Computed values

formula & space group & system & functional & remark & result \\
\hline
SnGeSSe in SnS-type monolayer form, Ge and S up, Sn and Se down & - & relaxed from a polar start & DFT-LDA & not checked against measurements & VB edge position relative to E_vac on the upper side -4.878 eV; conduction band minimum relative to the top vacuum level -4.031 eV \\
(111) CdF₂ surface & - & top Cd atom (originally bonded to 7 F) carrying 1 NMe2 (the surface has 1 F fewer), 1.50 nm² cell & r2SCAN+rVV10 & a state may be metastable & net Bader charge on the Cd atom 1.41 e; total net charge on the ligands (Bader) -0.44 e; outward displacement Δz of the cadmium atom 0.13 Å; d_min(Cd–surface) 2.32 Å; N_b(Cd–surface), remaining 6 \\
the first intermediate in the aqueous cleavage of the Ge-Si bond of Ge(SiH3)(OH)F-SiH3 (a cluster model of SiGe) by water & - & 3 further explicit waters, in pure water, associative path; at this point: adduct & ωB97M-V/SMD//B3LYP-D4 & - & Wiberg bond order (WBO) of the germanium–silicon bond to the leaving group 0.94; partial charge on the central Ge from IAO population analysis 0.89 e; partial charge on the leaving silicon from intrinsic atomic orbital analysis 0.42 e \\
aminated monoclinic HfO2(001), with 3.8 bridging NH2 and 3.8 bridging OH per nm² & - & band of the O-H stretch of hydrogen-bonded OH bonded to two Hf (the higher in wavenumber of 2 such; one mode per cell) at the reacting site after the step N-H* + MoO2Cl2 → N-MoO2Cl* + HCl, 1.1 nm² cell & rev-vdW-DF2 & the product may have lower forms & average bond length for the stretching mode 1.018 Å \\
transition state of the gas-phase silylation Ni(tmeda)Cl2 + SiH2Cl2 → Ni(SiHCl2)(tmeda)Cl + HCl & - & singlet path; tmeda: tetramethylethylenediamine & ωB97X-D3(BJ) & spin-contaminated & distance between the Ni and Cl atoms of the bond being broken 2.58 Å; Mayer bond index of the breaking Ni···Cl bond 0.39; distance between the H and Si atoms of the bond being broken 1.83 Å; Mayer bond index of the breaking H···Si bond 0.29; interatomic distance R(Ni-Si) of the incipient bond 2.31 Å; Mayer's bond order for the nascent nickel-silicon bond 0.66 \\
CH₃N(C)CH₂C(CH₃)O(a) → CH₃N(C)CH₂C(CH₂)O(a) + H(a) on the Ni(111) facet & - & - & RPBE//rev-vdW-DF2 & - & intrinsic activation energy of the surface step, from the adsorbed reactant 0.55 eV \\
ZnF2(110) with one added ZnF2 unit & - & ligand transfer F* + AlCl(CH3)2 → Cl* + AlF(CH3)2, which hands Cl to the added Zn atom (originally bonded to 5 F), 1.65 nm² cell & rev-vdW-DF2//r2SCAN+rVV10 & r2SCAN+rVV10 missed its lab check on barriers; a higher saddle may lie on the way & intrinsic activation energy (relative to the adsorbed reactant) 0.28 eV; transition state energy with respect to the separated reactants -1.87 eV; reverse barrier height referenced to the adsorbed products 0.41 eV \\
silicon carbide & #186 & O on the C sublattice at the Si-terminated core of the Frank partial dislocation of vacancy character, 4H polytype, Burgers vector 1/4[0001], line along ⟨11-20⟩, fault plane (0001), lowest core structure found, one defect per 12.3 Å of line & HSE06 on r2SCAN geometries & the same calculation in r2SCAN missed its lab check in Si & binding energy to the dislocation (positive = attractive) for a mid-gap Fermi level, charge state 0 at the core and +2 in the bulk 1.49 eV; defect–dislocation binding energy for q = +2, positive for attraction 0.78 eV; defect–dislocation binding energy for q = +1, positive for attraction 1.90 eV; defect–dislocation binding energy for q = 0, positive for attraction 2.80 eV \\
protonolysis reaction RhClI₂(g) + HI(g) → RhI₃(g) + HCl(g) & - & - & ωB97X-D3(BJ) & - & second reactant's reacting H–I bond length 1.61 Å; Mayer bond order (MBO) of the reactive H–I bond in the second reactant 0.99 \\
amorphous phase of Si₂N₂O & - & reaction Si-O + H2S → Si-SH + H-O of one molecule with one Si-O bond, at one 1.61 Å bond picked as typical, with the attacked Si bonded to 1 O and 3 N, and the leaving O to 2 Si at an angle of 163° to the bond & r2SCAN+rVV10 & this method missed its lab check on reaction energies; a learned potential made the glass; other bonds change too & reaction energy relative to the gas-phase molecule and the pristine glass (negative = exothermic) 2.81 eV \\
GaAlSb2 & P-4m2 & interstitial Ni, an ordered alloy & r2SCAN+rVV10 & - & net atomic charge of Ni from Bader analysis, defect charge state +1 -0.29 e; net atomic charge of Ni from Bader analysis, defect charge state 0 -0.40 e \\
reaction of RhCl₃ with Si₂Cl₆ to form Rh(SiCl₃)Cl₂ and SiCl₄ in the gas phase & - & - & PW6B95-D3(BJ)//ωB97X-D3(BJ) & not checked against measurements; a ground state's spin is unsure & enthalpy change from reactants to products at 298 K -172.0 kJ mol⁻¹ \\
Si₀.₅Ge₀.₅(100)-(2×1):H with one H per dimer atom & - & Zr atom (in Cl3Zr; bonded to 3 Cl, and to Si of the surface) of the adsorbed product of the step Si-H* + ZrCl4 → Si-ZrCl3* + HCl, coverage 0.82 per nm² & r2SCAN+rVV10 & one random arrangement of the alloy; the product may have lower forms & length of the shortest zirconium–chlorine bond 2.32 Å; d_max(Zr–Cl) 2.33 Å; length of the Zr-Si bond to the substrate 2.67 Å; vertical distance above the highest heavy atom of the adsorbate-free surface 2.5 Å \\
the reaction Ru(C6H6)(chd)* → Ru(cyclo[CH2CHCHCHCHCH])(C6H6)* + H* on Ru(0001) precovered with 7.5 CO per nm² & - & 1.59 nm² cell, chd: 1,3-cyclohexadiene & optB88-vdW//rev-vdW-DF2 & the same calculation in rev-vdW-DF2 missed its lab check on clean surfaces' barriers & intrinsic activation energy of the surface step, from the adsorbed reactant 0.76 eV; TS energy shift, covered minus clean surface, gas-referenced -0.50 eV \\
H:Si(100)-2×1 with both atoms of every dimer singly terminated & - & reaction Si-H* + AlH3(NMe3) → Si-AlH2(NMe3)* + H2 (ligand exchange on a hydrogen-ended surface), 1.18 nm² cell & HSE06-D3(BJ)//r2SCAN+rVV10 & not checked against measurements; includes a rearrangement after desorption & overall ΔE‡ including the desorption step (greatest rise from any state to any that follows it) 1.19 eV \\
V_Ga near the interface of SiO₂ on the polar faces of GaN & - & 5.9 Å into the GaN from interface 1, the Ga face, (0001), of GaN against SiO2, at a site bonded to 4 N & HISS & one site in one model; the defect moves or rebonds away from this site; not converged with the cell's size; an unsure charge correction; the same calculation in HSE06 missed its lab check & defect transition level (+4/+3) above E_V of GaN 0.56 eV; defect transition level (+3/+2) above E_V of GaN 1.51 eV \\
α-cristobalite SiO₂(101) surface with 4.9 single silanol groups per nm² & - & band of the O-H stretch of hydrogen-bonded OH bonded to Si (one mode per cell) at the reacting site after the step O-HfCl3* + iPrOH → O-HfCl2(OiPr)* + HCl (earlier: HfCl4 binds at O-H and loses Cl as HCl), 1.6 nm² cell & rev-vdW-DF2 & not checked against measurements; the product may have lower forms & infrared intensity per cell for polarization perpendicular to the surface 130 km/mol \\
a-InGaZnO (In:Ga:Zn = 2:1:1) & - & O atom (bonded to 3 In and 1 Ga; 3.75 Å from the defect) at an O vacancy (charge +2; the missing O was bonded to 2 In and 1 Ga; nearest metals In at 2.0 Å, In at 2.3 Å, Ga at 2.5 Å, In at 3.1 Å and In at 3.4 Å) & LAK on r2SCAN geometries & such values missed their lab check; a learned potential made the glass; includes a lasting rearrangement of the glass & ¹⁷O quadrupole coupling constant (C_Q) 1.43 MHz \\
CuYP₂Se₆ (monolayer, CuInP₂S₆-type) & - & relaxed from a polar start, dipole pointing up & DFT-LDA & not checked against measurements; another form is lower than the polar one & calculated energy band gap 1.3 eV \\
alpha-alumina & - & Sc dopant on an Al site, net spin 0 μB at charge 0 and 1 μB at charge -1 & DD-r2SCAN & such values missed their lab check & Franck–Condon energy E_FC in final charge state 0, from the ground-state geometry of initial charge state -1 1.24 eV; Huang–Rhys factor in charge state 0, starting from the geometry of charge state -1 15; ħω_eff, charge state q = 0, along the 0/-1 configuration coordinate 77 meV; Franck–Condon energy E_FC in final charge state -1, from the ground-state geometry of initial charge state 0 1.22 eV; Huang–Rhys factor in charge state -1, starting from the geometry of charge state 0 15; ħω_eff, charge state q = -1, along the 0/-1 configuration coordinate 75 meV \\
Cu & Fm-3m & solute Mg on the (111) surface, unreconstructed, with the A step (close-packed, with a square microfacet), on the vicinal (557) surface with terraces 12.4 Å wide, one Mg per 7.6 Å of step, relative to Mg in place of a top-layer Cu atom in the terrace's middle & GGA-PBEsol & not checked against measurements & site energy for substitution of a step-edge Cu atom -0.21 eV; site energy for substitution of a top-layer Cu atom at the foot of the step 0.13 eV; energy of the adatom site at the step, with the extra Cu atom at its bulk chemical potential -0.14 eV; energy of the terrace adatom site, with the extra Cu atom at its bulk chemical potential 0.40 eV \\
InGaZnO₄ (amorphous) & - & Ga atom (bonded to 4 O; to 5 O without the defect; 2.60 Å from the defect) at an O vacancy with one H 2.3 Å away (charge -1; as H on metal; the missing O was bonded to 1 In and 2 Ga; the metals nearest to the vacant site are Ga at 1.5 Å, Zn at 1.6 Å, Zn at 2.3 Å, Ga at 2.5 Å and Ga at 3.0 Å) & r²SCAN & not checked against measurements; a learned potential made the glass; metals trap two of the electrons, and in HSE06 such forms are almost never as stable as charge +1; without the cell's charged background, about 0.2 eV higher per unit of positive charge; with the core hole its sign may differ & Ga 1s BE shift (initial state only) vs. mean Ga BE of the defect-free film 0.05 eV; Ga 1s BE shift (initial state only, same atom, defective minus pristine) 0.48 eV \\
ruthenium dioxide & #136 & N bound to the O vacancy, N next to 3 Ru & RPBE on rescaled r2SCAN geometries & not checked against measurements; run without spin, though r2SCAN would give the crystal moments & interstitial N–vacancy binding energy without zero-point correction (positive = attractive) 5.05 eV; E_b(N–vacancy) for interstitial N (positive = bound, incl. r²SCAN ZPE) 5.07 eV \\
aqueous conversion of [ScBr(H2O)5]²⁺ (octahedral, singlet) to [ScBr(H2O)7]²⁺ (square antiprismatic, singlet) & - & balanced by liquid water & LC-ωPBE-D3(BJ)/SMD//B3LYP-D4 with no outer waters & not checked against measurements & standard Gibbs energy change at 25 °C 26.5 kJ mol⁻¹ \\